[r2SCAN] MgP2O6 (magnesium metaphosphate) (C2/c, monoclinic): centre of the most intense infrared absorption band = 1009 cm^-1, maximum IR mode intensity = 1194 km/mol, total integrated IR intensity = 6152 km/mol, frequency of the highest polar LO mode = 1380 cm^-1